{"compound": "an N dangling bond (backed by two Si and one Ga) with added F near the interface of Si3N4 on the polar faces of Al0.25Ga0.75N", "system": "1.4 Å into the amorphous Si3N4 from interface 1, the metal face, (0001), of Al0.25Ga0.75N against Si3N4", "method": "DFT-r2SCAN", "remark": "one site in one model; a lower structure may be missing; the passivant doesn't stay bonded at the defect; the defect moves or rebonds away from this site; the same calculation in HSE06 missed its lab check", "transition level above valence band of Al0.25Ga0.75N (-1/-2) [eV]": 2.23}
{"compound": "N3≡Ga• + NH2 near the polar-face SiO2/Al0.25Ga0.75N interface", "system": "0.6 Å deep in Al0.25Ga0.75N, measured from interface 1, its cation face (0001) adjoining SiO2", "method": "TASK", "remark": "one site in one model; a metastable level in HSE06; a lower structure may be missing; the passivant also bonds to other atoms; its depth differs with its charge; the same calculation in HSE06 missed its lab check", "transition level above valence band of Al0.25Ga0.75N (+2/+1) [eV]": 0.14}